With DFT (r2SCAN), we obtain for Li7Si2O6(AsO4) in P21 a ρ_calc of 2.83 g cm⁻³, an energy above the convex hull of competing phases of 4 meV atom⁻¹ and a cohesive energy (E_coh) of 5.05 eV atom⁻¹. Calculations on BaHo2ZnO5 in I4/mcm with DFT (PBE) yield a ρ_calc of 8.23 g cm⁻³ and an energy above the convex hull of competing phases of 56 meV atom⁻¹. With DFT (r2SCAN), we obtain for RbPO3 in Pnma a ρ_calc of 3.09 g cm⁻³, an energy above the convex hull of competing phases of 12 meV atom⁻¹ and a cohesive energy (E_coh) of 4.97 eV atom⁻¹. With LAK, we obtain for RbMgP in P4/nmm a ρ_calc of 2.95 g cm⁻³ and an energy above the convex hull of competing phases of -114 meV atom⁻¹. With DFT (r2SCAN), we obtain for NbFeSb in F-43m a ρ_calc of 8.64 g cm⁻³, an energy above the convex hull of competing phases of -19 meV atom⁻¹ and a cohesive energy (E_coh) of 4.80 eV atom⁻¹. Calculations on Sm(OH)F2·H2O in Amm2 with vdW-DF-cx yield a ρ_calc of 4.67 g cm⁻³. With DFT (r2SCAN), we obtain for MgHg(SeO3)2 in P21/c a ρ_calc of 5.74 g cm⁻³ and a cohesive energy (E_coh) of 3.67 eV atom⁻¹. Calculations on Cs2CeI4Br2 in I4/mmm with r²SCAN+rVV10 yield a ρ_calc of 4.61 g cm⁻³ and a cohesive energy (E_coh) of 3.34 eV atom⁻¹. Calculations on La5NiGa4 in P-1 with DFT (r2SCAN) yield a ρ_calc of 6.35 g cm⁻³, an energy above the convex hull of competing phases of 36 meV atom⁻¹, a cohesive energy (E_coh) of 4.14 eV atom⁻¹ and a density of states at the Fermi energy of 0.68 per eV per atom. Calculations on K2PtAs2 in Cmcm with optB86b-vdW yield a ρ_calc of 5.12 g cm⁻³ and an energy above the convex hull of competing phases of 5 meV atom⁻¹. Experimentally, Li4SiO4 (P21/m) has a density of 2.39 g/cm³ (298 K). With DFT (r2SCAN), we obtain for Li4SiO4 in Cmcm a ρ_calc of 2.48 g cm⁻³, an energy above the convex hull of competing phases of -33 meV atom⁻¹ and a cohesive energy (E_coh) of 5.03 eV atom⁻¹. With DFT (r2SCAN), we obtain for Sr2PaCmO6 in P21/c a ρ_calc of 7.72 g cm⁻³, an energy above the convex hull of competing phases of -12 meV atom⁻¹ and a cohesive energy (E_coh) of 6.62 eV atom⁻¹. With DFT (r2SCAN), we obtain for VBeB4 in Pmma a ρ_calc of 3.65 g cm⁻³, a cohesive energy (E_coh) of 5.80 eV atom⁻¹ and a density of states at the Fermi energy of 0.14 per eV per atom. Calculations on KC4N3 in R-3c with DFT (r2SCAN) yield a ρ_calc of 1.62 g cm⁻³, an energy above the convex hull of competing phases of 284 meV atom⁻¹ and a cohesive energy (E_coh) of 5.62 eV atom⁻¹. Calculations on As4S7 in P-1 with r²SCAN+D4 yield a ρ_calc of 2.87 g cm⁻³ and an energy above the convex hull of competing phases of 165 meV atom⁻¹. With r²SCAN+rVV10, we obtain for La2PI2 in P-3m1 a ρ_calc of 5.29 g cm⁻³, an energy above the convex hull of competing phases of -53 meV atom⁻¹, a cohesive energy (E_coh) of 4.81 eV atom⁻¹ and a density of states at the Fermi energy of 0.35 per eV per atom.